Simulation summary

Compound & System & Theory & Remark & Result \\
\hline
(100) silicon with a 2×1 dimer reconstruction and every dimer atom singly F-terminated & etch step (*Si)2(*SiF)SiF + HF(g) → (*Si)2SiF2 + *SiHF (HF breaking the Si-Si dimer bond; doped with As; As in place of a subsurface Si, two bonds from the site), in-plane cell area of 1.18 nm² & transition-state theory on RPBE//r²SCAN+rVV10 & r2SCAN+rVV10 missed its lab check on barriers; a state is metallic, and so sensitive to the k-mesh; for very heavy doping, and the dopant's effect is uncertain by about 0.1 eV & log₁₀ of the barrier-crossing rate (s⁻¹ per free site) from the gas phase at 25 °C and 1 Torr -22.3; log₁₀ of the barrier-crossing rate (s⁻¹ per free site) from the gas phase at 250 °C and 1 Torr -11.4; log₁₀ of the barrier-crossing rate (s⁻¹ per free site) from the gas phase at 600 °C and 1 Torr -5.4 \\
α-cristobalite SiO2(101) with single silanols (one OH per surface Si) at 4.9 per nm² & reaction O-SiMe3* + AlCl3 → O-AlCl2* + SiMe3Cl (inhibitor's displacement; following O-H* + SiMe3(NMe2) → O-SiMe3* + HNMe2; the grafted Si is bonded to one O of the surface), surface supercell of 1.63 nm² & transition-state theory on r²SCAN+rVV10 & not checked against measurements; a higher saddle may lie on the way; other bonds change too & log10 r (r in s⁻¹ per free site), from the gas phase at 1 Torr and 400 °C 1.8; log10 k (s⁻¹) for barrier crossing from the adsorbed state, 100 °C -6.0; log10 k (s⁻¹) for barrier crossing from the adsorbed state, 200 °C -2.2; log10 k (s⁻¹) for barrier crossing from the adsorbed state, 300 °C 0.3; log10 k (s⁻¹) for barrier crossing from the adsorbed state, 400 °C 2.1 \\